Calculated properties

1. dihafnium sulfide in P6₃/mmc, hexagonal, biaxial ε∥ = +0.75%, (112̄0) plane: DFT-PBE density of electronic states g(E) within roughly 0.2 eV on either side of the Fermi level 0.423 states/eV per atom, total energy per atom referenced to zero strain 1.678 meV atom⁻¹, ⟨σ∥⟩ (tension positive) 1.896 GPa
2. Sn₂CdSeTe₂ in P3m1, trigonal: AM05 (remark: doubtful) density of electronic states g(E) within roughly 0.2 eV on either side of the Fermi level 0.069 states/eV per atom
3. TiVSi₄ in Amm2, orthorhombic, biaxial ε∥ = +2.4%, (001) plane: DFT-PBE density of electronic states g(E) within roughly 0.2 eV on either side of the Fermi level 0.523 states/eV per atom
4. Fe₆CoPt in Amm2, orthorhombic: DFT-PBEsol density of electronic states g(E) within roughly 0.2 eV on either side of the Fermi level 0.636 states/eV per atom, spin polarisation in the vicinity of the Fermi level -43.53 %, maximum local spin moment 2.703 Bohr magnetons
5. ZrPt₃Si₃Ge in Pm, monoclinic, under an applied pressure of 4 GPa: DFT-PBE density of electronic states g(E) within roughly 0.2 eV on either side of the Fermi level 0.421 states/eV per atom
6. ordered Ta₀.₆Nb₀.₄N in Amm2, orthorhombic, biaxial ε∥ = -1%, (001) plane: DFT-r2SCAN density of electronic states g(E) within roughly 0.2 eV on either side of the Fermi level 0.035 states/eV per atom, total energy per atom referenced to zero strain 5.505 meV atom⁻¹, ⟨σ∥⟩ (tension positive) -8.319 GPa
7. GeSi7 in R3, -4.5% biaxial strain in the (0001) plane: DFT (LDA) density of electronic states g(E) within roughly 0.2 eV on either side of the Fermi level 0.174 states/eV per atom
8. TiW in Cmmm, orthorhombic: DFT-r2SCAN density of electronic states g(E) within roughly 0.2 eV on either side of the Fermi level 1.280 states/eV per atom, mean Fermi velocity ⟨vF⟩ 4.247 10⁵ m/s
9. Si₅C in I4̄m2, tetragonal, -1% [001] uniaxial strain: optB88-vdW density of electronic states g(E) within roughly 0.2 eV on either side of the Fermi level 0.024 states/eV per atom, total energy per atom referenced to zero strain 0.858 meV atom⁻¹, axial stress under uniaxial loading (tensile positive) -1.653 GPa
10. Ta₃Ag in P2/m, monoclinic: DFT-r2SCAN density of electronic states g(E) within roughly 0.2 eV on either side of the Fermi level 0.865 states/eV per atom, mean Fermi velocity ⟨vF⟩ 3.773 10⁵ m/s
11. NbSSe in R3m, rhombohedral: GFN1-xTB (tight binding) density of electronic states g(E) within roughly 0.2 eV on either side of the Fermi level 1.435 states/eV per atom, mean Fermi velocity ⟨vF⟩ 1.217 10⁵ m/s, modulus of rigidity (Hill average) 25.80 GPa, Hill Young's modulus EH 68.82 GPa, c11 89.93 GPa, c12 45.49 GPa
12. Ti₃Co₃Ge₂Si in P6̄, hexagonal: SCAN density of electronic states g(E) within roughly 0.2 eV on either side of the Fermi level 0.678 states/eV per atom